Computed values

r²SCAN predicts that Ca2Ni4Ge3P (No. 99) has a B0 of 102 GPa.

r²SCAN gives the (110) surface plane of TiNbN2 (No. 123) a non-dissociative NH3 adsorption energy with the r2SCAN functional of -0.91 eV.

r²SCAN predicts that AgV3O8 (No. 11) has a heat of formation of -2.23 eV/atom.

PBEsol gives Zr2AlC MAX phase a crystal density of 5.41 g/cm3, an E_hull (compound itself excluded from the hull) of 22 meV atom⁻¹ and a total DOS at the Fermi energy of 0.31 per eV per atom. In the lab, Zr2AlC (P63/mmc) shows a density of 5.3 g/cm³ (theoretical density from lattice parameters).

PBEsol gives the (0001) surface plane of Pd7B3 (No. 186) a γ_surf of 1.78 J/m².

r²SCAN gives Ba5InIr4O18 (No. 1) (remark: the magnetic order is undecided) a max. atomic moment of 0.97 μB, a net magnetization of 0.03 T and a magnetic energy difference ΔE = E_other − EFM (lowest-energy other order) of -65 meV per magnetic atom.

the study of a defect (r2SCAN, against HSE06's band edges) predicts that an Au_i center in Ba3SrSi8O8N8 (No. 1) has a formation energy of the defect with the Fermi level at mid-gap, under growth conditions that favour it of 3.80 eV and a gold interstitial defect formation energy relative to the pure element, with the Fermi level at midgap of 3.74 eV.

r²SCAN predicts that Nb6Zn7 (No. 166) has a modulus of elasticity in shear of 99 GPa and a tensile modulus of 247 GPa.

HSE06 predicts that Ga2Si2O7 (No. 14) has a calculated minimum direct band gap of 5.84 eV.

HSE06, as a correction to r2SCAN+rVV10 gives the (110) surface plane of Pb3SnTe4 (No. 123) a HSE06 depth of the valence band maximum below the vacuum level of 4.07 eV and a HSE06 electron affinity of the most stable surface of 3.56 eV.

r²SCAN gives the (11-20) surface of CaNi4B (P6/mmm) (no spin) a work function Φ of 3.87 eV.

r²SCAN gives Fe2WO6 (No. 136) a net magnetization of 0.00 Bohr magnetons per atom.

r²SCAN predicts that CaLaNi2Ge2 (No. 164) has an average volume per atom of 20.5 Å3/atom.

r²SCAN predicts that the (102) surface plane of Zr2Ta3Si4 (No. 14) has a work function Φ of 4.22 eV.

r²SCAN gives LaRu2AsN (No. 63) a heat of formation of -0.76 eV/atom.

the study of doping limits (r2SCAN+rVV10, against HSE06's band edges) gives HgGa4Sb4Te (No. 160) an n-type pinning energy below the CBM of -0.011 eV and a p-type dopability limit above the valence band edge of 0.22 eV.

r²SCAN predicts that Dy4Cd (I4/mmm) has a B0 of 47 GPa.

r2SCAN+rVV10 gives rhombohedral Al4C3 a modulus of elasticity in shear of 124 GPa and a tensile modulus of 301 GPa.

r2SCAN+rVV10 predicts that Tl2SbSe (No. 123) has a B0 of 51 GPa.

r2SCAN+rVV10 gives LiGeSbTe3 (No. 1) a heat of formation of -0.35 eV/atom.

r²SCAN predicts that the (210) surface of Sc3Ge2 (P4/mbm) has a γ_surf of 1.47 J/m².

HSEsol gives Cs7SrPd4I24 (Fmm2) a calculated VBM–CBM gap of 0.00 eV.

r²SCAN predicts that the (11-20) surface plane of MgTi2Ir3 (No. 164) has a γ_surf of 1.83 J/m².

HSE06 predicts that YRhO3 (Pnma) has a calculated minimum direct band gap of 2.63 eV.

PBEsol predicts that the (210) surface of Ta3Ga2N (P4132) has a work function Φ of 4.17 eV.

r²SCAN predicts that NaAsTeO6 (No. 163) has a heat of formation of -1.38 eV/atom.

r2SCAN+U gives NiGaCrO4 (P4122) a crystal density of 5.74 g/cm3 and an E_hull (compound itself excluded from the hull) of -29 meV atom⁻¹.

r²SCAN predicts that Ti5Te8 (No. 12) has an average volume per atom of 26.3 Å3/atom.

r²SCAN gives M-type BaGa12O19 an average volume per atom of 10.5 Å3/atom.

r²SCAN predicts that the (102) surface plane of Zr2NbC3 (No. 62) has a γ_surf of 1.85 J/m².

r²SCAN predicts that the (-212) surface plane of Sc3Zr4N8 (No. 2) has a work function Φ of 2.72 eV.

G0W0@r2SCAN gives HgGa2Se2 (No. 166) a calculated Eg^G₀W₀ of 2.10 eV.